First-principles data

Calculations on an O atom (bonded to 4 Zn; 2.61 Å from the defect) at an O vacancy holding one H (charge +1; as H on metal; the missing O was bonded to 1 In, 1 Ga and 2 Zn; nearest metals Ga at 2.0 Å, Zn at 2.2 Å, Zn at 2.4 Å, In at 3.0 Å and Ga at 3.1 Å) in amorphous InGaZnO4 with LAK on r2SCAN geometries (remark: such values missed their lab check; a learned potential made the glass; the sign means little, as η is near 1) yield a C_Q(¹⁷O) of 1.48 MHz.